compound & space group & system & method & remark & result \\
\hline
HfTiSnS6 & Cm & sheet, 2 layers & HSE06+D3(BJ) & - & computed lowest direct bandgap 1.737 eV \\
tetragonal Ru1 Ta2 & I4/mmm, tetragonal & (001) facet, d$_{slab}$ = 9.7 Å & r2SCAN+SOC & - & work function φ 4.3 eV \\
Ga3Al2P4Sb & R3m & (11-20) surface, 3.9 Å film & r2SCAN+SOC & - & ionization potential 5.7 eV \\
La2 Sr1 & - & slab cut parallel to the (110) plane, approximately 8 Å thick & PBEsol & - & work function φ 2.8 eV \\
monoclinic Fe4 Mn3 & C2/m, monoclinic & (100) facet, d$_{slab}$ = 8.0 Å & TM & - & net magnetic moment μ 2.0 Bohr magnetons per atom \\
Fe4Al3Si & P4/mmm & - & TM & - & net magnetic moment μ 0.2 Bohr magnetons per atom \\
monoclinic Al1 Ga1 In1 Sb3 & Pm, monoclinic & lead replacing aluminum (Pb$_{\mathrm{Al}}$) (site 2 of 2), sublattice concentration 1/4 & LDA & - & computed E$_{LUMO}$ − E$_{HOMO}$ 0.000 eV \\
cubic Co4 Ga4 Hf4 Ir3 Rh1 & P-43m, cubic & - & PBEsol & - & net magnetic moment μ 0.2 Bohr magnetons per atom \\
trigonal Pt3 Sc2 Sn1 & P-3m1, trigonal & (10-10) facet, d$_{slab}$ = 8.0 Å & vdW-DF3-opt2 & - & work function φ 4.2 eV \\
monoclinic Al1 Ga6 Sb7 & Cm, monoclinic & neutral vacant gallium site (Va$_{\mathrm{Ga}}$) (site 6 of 6), 42 atoms per supercell & PBEsol & - & computed E$_{LUMO}$ − E$_{HOMO}$ 0.000 eV \\
trigonal Cd4 Hg1 Se6 Zn1 & P3m1, trigonal & silver replacing cadmium (Ag$_{\mathrm{Cd}}$) (site 3 of 4), sublattice concentration 1/16 & r2SCAN & doubtful: the moment doesn't fit the electron count, so bands are partly filled on this k-mesh & total spin magnetic moment of the cell 0.556 Bohr magnetons; largest on-site spin moment 0.076 Bohr magnetons \\
tetragonal Au1 Ga3 Sc4 & P4/mmm, tetragonal & (110) facet, d$_{slab}$ = 11.8 Å & PBEsol & - & electronic density of states near the Fermi level (within about 0.2 eV) 0.825 states/eV per atom \\
tetragonal ordered Sn$_{0.5}$Ge$_{0.5}$Si$_2$N$_4$ & I-4, tetragonal & neutral germanium self-interstitial (Ge$_{\mathrm{i}}$), relative to the pure elements, supercell of 28 atoms & SevenNet-0 (machine-learned potential) & doubtful & energy of formation 4.9 eV \\
LiZn2GaSe4 & I-42m & Al substituting for Ga, 1 in 4 & N12 & - & computed widest gap in the density of states around E$_F$ 1.802 eV; computed E$_{LUMO}$ − E$_{HOMO}$ 1.802 eV \\
monoclinic Cl4 Fe1 K1 & P2$_1$/c, monoclinic & (001) facet, d$_{slab}$ = 14.6 Å & r2SCAN & - & surface energy per unit area 0.1 J/m2 \\
hexagonal Ge1 Ni2 & P6$_3$/mmc, hexagonal & - & vdW-DF-cx & - & electronic density of states near the Fermi level (within about 0.4 eV) 0.591 states/eV per atom \\
triclinic Se4 Ta1 Ti1 & P-1, triclinic & - & PBEsol+DMFT & - & largest long-lived d-shell local moment in the paramagnetic state 0.150 Bohr magnetons; highest instantaneous on-site magnetic moment of the d electrons 1.512 Bohr magnetons; m*/m$_{band}$ 1.091 \\
hexagonal Cu3 Ga2 Mg1 & P6$_3$/mmc, hexagonal & (10-10) facet, d$_{slab}$ = 10.8 Å & HISS & - & computed VBM–CBM gap 0.0 eV \\
tetragonal ordered Mg$_{0.5}$Hg$_{0.25}$Zn$_{0.25}$S & I-42m, tetragonal & - & OFR2 & - & electron effective mass m* 0.20 m_e \\
tetragonal Ag1 Mg1 Rb1 Te2 & I-4m2, tetragonal & (100) facet, d$_{slab}$ = 9.0 Å & r2SCAN & doubtful: the cells may differ in a second way, such as a distortion that only some of them made, so their differences needn't come from the stated change & surface energy per unit area 0.4 J/m2 \\
rhombohedral Ba2 F1 N1 & R-3m, rhombohedral & - & r2SCAN+D3(BJ) & - & volume per atom 23 Å3/atom \\
monoclinic Cl4 Os1 Sc4 & C2/c, monoclinic & (001) facet, d$_{slab}$ = 12.1 Å & r2SCAN & - & avg. NN distance r$_{NN}$ 2.582 angstrom; film thickness measured between the outermost atomic centers 15.26 angstrom; shortest interatomic distance d$_{min}$ 2.424 angstrom \\
trigonal Bi1 Ge1 Li1 Te3 & P3m1, trigonal & (11-20) facet, d$_{slab}$ = 8.5 Å & PBEsol & - & surface energy per unit area 0.4 J/m2 \\
orthorhombic Ni1 Rh2 Si2 Y1 & Imma, orthorhombic & platinum replacing nickel (Pt$_{\mathrm{Ni}}$), sublattice concentration 1/6 & PBEsol & - & electronic density of states near the Fermi level (within about 0.4 eV) 0.398 states/eV per atom \\
Hf3Rh2CuGaAl2 & Amm2 & (010) surface, 18.5 Å film & LDA & doubtful: it includes the strain energy of another functional's geometry & surface energy per unit area 2.6 J/m2 \\
Ti11Sb5 & C2 & - & r2SCAN & - & a-axis lattice constant 11.79 angstrom; length of lattice vector b 10.51 angstrom; c 5.332 angstrom \\
tetragonal Pd1 Zn8 & I4/mmm, tetragonal & magnesium replacing zinc (Mg$_{\mathrm{Zn}}$) (next to 2 Pd and 10 Zn), sublattice concentration 1/24 & PBEsol & - & electronic density of states near the Fermi level (within about 0.4 eV) 0.274 states/eV per atom \\
trigonal Ca1 I6 K1 Sb1 & P312, trigonal & (11-20) facet, d$_{slab}$ = 11.8 Å & AM05 & - & electron affinity χ 4.1 eV \\
La2AsBi & R-3m & S substituting for Bi, 1 in 7 & mBEEF & doubtful: it includes the strain energy of another functional's geometry & ΔE$_{sub}$ -2.4 eV \\
LaScGeO5 & C2/c & Y substituting for La, 1 in 4 & r2SCAN & - & ΔE$_{sub}$ 0.2 eV \\
orthorhombic Se2 Te1 Zn3 & C222, orthorhombic & neutral vacant selenium site (Va$_{\mathrm{Se}}$) (site 1 of 3), 24 atoms per supercell & r2SCAN & - & computed widest gap in the density of states around E$_F$ 1.796 eV; computed E$_{LUMO}$ − E$_{HOMO}$ 1.796 eV \\
tetragonal Al1 Cu1 In4 Se8 & P-42m, tetragonal & antimony replacing selenium (Sb$_{\mathrm{Se}}$) (next to 1 Cu and 2 In), sublattice concentration 1/16 & mBEEF & doubtful & total spin magnetic moment of the cell 0.333 Bohr magnetons; largest on-site spin moment 0.080 Bohr magnetons \\